Np3CsO9 in #191 | r²SCAN | nearest-neighbour Np–O distance: 2.07 Å | nearest-neighbour Cs–O distance: 3.52 Å